First-principles data

When brittle cleavage parallel to the (010) crystallographic plane of orthorhombic TiSi₂ (titanium disilicide) (space group Cmcm, #63) (C49 phase in the a < c < b setting, cut between layers 1.57 Å apart, Si termination on both surfaces) is calculated with r2SCAN, the decohesion energy without relaxation at a separation of 1.05 Å beyond the equilibrium interplanar spacing is 2.393 J m⁻², the decohesion energy without relaxation at a separation of 1.4 Å beyond the equilibrium interplanar spacing is 2.963 J m⁻², the decohesion energy without relaxation at a separation of 1.9 Å beyond the equilibrium interplanar spacing is 3.354 J m⁻², the decohesion energy without relaxation at a separation of 2.6 Å beyond the equilibrium interplanar spacing is 3.566 J m⁻², the decohesion energy without relaxation at a separation of 3.6 Å beyond the equilibrium interplanar spacing is 3.659 J m⁻² and the unrelaxed cleavage energy at full separation is 3.700 J m⁻². When the reaction Rh(C2H4)2(Cp)* → Rh(cyclo[CCHCHCHCH])(C2H4)2* + H* on Rh(111) precovered with 7.6 CO per nm² (surface cell area 1.57 nm²) is calculated with harmonic transition-state theory on RPBE//rev-vdW-DF2 (remark: may be too fast, as any rise to the separated fragments isn't counted; the reactant is unbound in this method, so this means little), the log10 kf(200 °C) in s⁻¹ is 5.7, the log10 kf(300 °C) in s⁻¹ is 7.0 and the log10 kf(400 °C) in s⁻¹ is 8.0.